Computed values

When amorphous indium gallium zinc oxide (In:Ga:Zn = 2:1:1 in atomic ratio) with interstitial oxygen (at a site where it rests at charge 0 as a peroxide ion, with O bonded to In at 2.18 Å, Ga at 2.19 Å, In at 2.24 Å, and O bonded to In at 2.11 Å) is calculated with HSE06 (relaxed in HSE06) (remark: a learned potential made the glass; not checked against measurements, and a related check on crystals missed; one site in one model; a lower form of another sort isn't counted), the acceptor level (0/-) below Ec is 0.14 eV, the double acceptor level (-/2-) below Ec is 1.52 eV, the acceptor level (0/-) above Ev is 2.28 eV and the double acceptor level (-/2-) above Ev is 0.90 eV.
When amorphous indium gallium zinc oxide (In:Ga:Zn = 4:2:3 in atomic ratio) with interstitial oxygen (at a site where it rests at charge 0 as a peroxide ion, with O bonded to In at 2.14 Å, In at 2.25 Å, In at 2.34 Å, and O bonded to In at 2.15 Å) is calculated with hybrid DFT (HSE06) (remark: a learned potential made the glass; not checked against measurements, and a related check on crystals missed; a single hole may be bound too weakly; one site in one model), the acceptor level (0/-) below Ec is 0.23 eV and the acceptor level (0/-) above Ev is 1.97 eV.
We ran DD-RSH-CAM on Ga_Zr in monoclinic ZrO₂ [P2₁/c, No. 14] (remark: this method missed its lab check) and found that its transition level (-/3-) below Ec is 0.33 eV.
We ran DD-RSH-CAM on Tiᵢ in ferroelectric LiNbO₃ (remark: a lower state may be missing; less sure for a partly filled d or f shell; the guest may have taken a host atom's site; this method missed its lab check) and found that its triple donor level (3+/2+) below Ec is 0.86 eV.
When Er_Sb in antimonselite (Sb₂Se₃) (on the 4c site with 6 Se neighbours at a mean 2.95 Å) is calculated with hybrid DFT (HSE06) (remark: the carriers may be the host's own; a charge may not be stable; 4f levels left out), the transition level (0/2-) below Ec is 0.07 eV.
We ran HSE06 (relaxed in HSE06) on one N atom replacing one O atom in amorphous In-Ga-Zn oxide (In:Ga:Zn atomic ratio 3:1:2) (at an O site originally bonded to Zn at 1.93 Å, In at 2.17 Å, Zn at 2.22 Å, In at 2.26 Å) (remark: a learned potential made the glass; not checked against measurements, and a related check on crystals missed; one site in one model; includes a lasting rearrangement of the glass) and found that its donor level (+/0) below Ec is 0.43 eV, its transition level (+/-) above Ev is 1.65 eV and its donor level (+/0) above Ev is 1.65 eV.
When H_i defect in amorphous In-Ge oxide, cation ratio In:Ge = 5:1 (155-atom sample no. 4) is calculated with HISS (remark: a learned potential made the glass; not checked against measurements), the (+1/-1) transition level below the conduction band minimum (most stable site for each charge state, hydride only for charge -1) is -0.73 eV and the (+1/-1) charge transition level below the conduction band minimum, between the most stable site of each charge state is -0.29 eV.
We ran hybrid DFT (HSE06) on an interstitially incorporated O₂ molecule in amorphous indium-gallium oxide (In:Ga molar ratio of 1:5) (at a site beside a void where it rests at charge 0 as a triplet O2 molecule, with O bonded to In at 2.55 Å, and O bonded to no metal) (remark: a learned potential made the glass; not checked against measurements, and a related check on crystals missed; one site in one model) and found that its double acceptor level (-/2-) below Ec is 0.74 eV.
We ran HISS on substitutional F on the O site in amorphous Ga-Zn-O (Ga:Zn = 1:5) (at an O site originally bonded to Ga at 1.80 Å, Ga at 1.82 Å, Zn at 1.96 Å) (remark: a learned potential made the glass; not checked against measurements; one site in one model; one of its charges may have a lower form; the ion has left its site, so it's more like an interstitial near a neutral vacancy; includes a lasting rearrangement of the glass) and found that its transition level (+/-) below Ec is -0.28 eV.
We ran DD-RSH-CAM on Fe_Mo in 3R-MoS₂ [R3m, No. 160] (remark: less sure for a partly filled d or f shell; a charge may not be stable; this method missed its lab check) and found that its triple acceptor level (2-/3-) below Ec is 0.12 eV.
We ran HSE06 (relaxed in HSE06) on an O vacancy in amorphous In-Ga-Zn oxide (In:Ga:Zn = 1:3:2) (mean over sites) (remark: a learned potential made the glass; not checked against measurements; the RPA puts such levels lower in energy) and found that its transition level (2+/0) below Ec is 0.30 eV, its position of the +2/0 charge-state transition below the conduction band bottom, once each charge state has taken any downhill hop is 0.15 eV and its thermodynamic +2/0 transition level measured down from the CBM, both charges on a single site is 0.42 eV.
We ran hybrid DFT (HSE06) on amorphous indium hafnium zinc oxide (In:Hf:Zn = 3:1:2 in atomic ratio) with interstitial hydrogen (145-atom sample no. 2) (remark: a learned potential made the glass; not checked against measurements; the RPA puts such levels lower in energy) and found that its (+1/-1) transition level below the conduction band minimum (most stable site for each charge state, hydride only for charge -1) is -0.71 eV and its (+1/-1) charge transition level below the conduction band minimum, between the most stable site of each charge state is -0.65 eV.
When O_i defect in amorphous In-Ga oxide, cation ratio In:Ga = 1:2 (at a site where it rests at charge 0 as a peroxide ion, with O bonded to Ga at 1.95 Å, In at 2.25 Å, and O bonded to Ga at 1.97 Å, In at 2.30 Å) is calculated with DFT (r2SCAN) (remark: a learned potential made the glass; not checked against measurements, and a related check on crystals missed; a single hole may be bound too weakly; one site in one model; includes a lasting rearrangement of the glass; a lower form of another sort isn't counted), the acceptor level (0/-) below Ec is 0.69 eV and the acceptor level (0/-) above Ev is 1.03 eV.